Simulation summary

Calculations on Sn5Ge4Si3 (Cm, No. 8) with optB88-vdW yield a mean density of states in a window of roughly ±0.4 eV centred on EF of 0.151 states/eV per atom.

With HISS, we obtain for a neutral V vacancy (site 2 of 2) in V4GeSiN2 (P-6m2) (32-atom cell) (remark: doubtful: the cells may be in different spin or electronic states, so their differences needn't come from the stated change) a mean density of states in a window of roughly ±0.4 eV centred on EF of 0.446 states/eV per atom.

Calculations on a Pd substitutional on Pt in orthorhombic platinum silicide (Pnma, No. 62) (doped with 25% palladium) with optB88-vdW yield a mean density of states in a window of roughly ±0.4 eV centred on EF of 0.252 states/eV per atom.

With DFT-PBEsol, we obtain for a neutral Si monovacancy (next to 4 Ga, 1 Si and 5 W) in W2GaSi3 (P4mm, No. 99) (calculated in a cell of 24 atoms) a mean density of states in a window of roughly ±0.4 eV centred on EF of 0.481 states/eV per atom.

With DFT-PBEsol, we obtain for a neutral P monovacancy (next to 5 Co and 1 Ni) in Co3NiP4 (Pm, No. 6) (calculated in a cell of 32 atoms) a mean density of states in a window of roughly ±0.4 eV centred on EF of 0.483 states/eV per atom.

Calculations on Mo12Ir2PtAl (Pmm2, No. 25) with vdW-DF2 yield a mean density of states in a window of roughly ±0.4 eV centred on EF of 0.910 states/eV per atom.

With HISS, we obtain for Sb substituting for Cu in CaCu2O3 (Pmmn) (1 in 16) a mean density of states in a window of roughly ±0.4 eV centred on EF of 0.134 states/eV per atom.

Calculations on Sc substituting for Ti (site 2 of 2) in Ti2Ir2Co2ZnGa (P-4m2) (1 in 8) with N12 yield a mean density of states in a window of roughly ±0.4 eV centred on EF of 0.479 states/eV per atom, a spin polarization near the Fermi level of 30.46 %, a M_tot per cell of 2.987 μB and a largest single-site spin moment (m_max) of 0.435 μB.

Calculations on a neutral Ga monovacancy in Sr6RhGa2 (P31m, No. 157) (calculated in a cell of 27 atoms) with DFT (r2SCAN) yield a mean density of states in a window of roughly ±0.4 eV centred on EF of 0.701 states/eV per atom.

With DFT-PBEsol, we obtain for Sc3Rh4Ga (R-3m) a mean density of states in a window of roughly ±0.4 eV centred on EF of 0.328 states/eV per atom.

Calculations on Y2Sc4AsS5 (P1, No. 1) with hybrid DFT (HSE06) yield a mean density of states in a window of roughly ±0.4 eV centred on EF of 0.382 states/eV per atom and an excess enthalpy over a mechanical mixture of C2/m Sc6AsS5 and C2/m Y6AsS5 of 21.64 meV/atom.

With optB88-vdW+SOC, we obtain for neutral interstitial Ca in Ca6VO8 (I4/mmm, No. 139) (calculated in a cell of 30 atoms) (remark: doubtful: the average over energy may be far from the value at the Fermi level itself, and can even change the other way) a mean density of states in a window of roughly ±0.4 eV centred on EF of 0.183 states/eV per atom.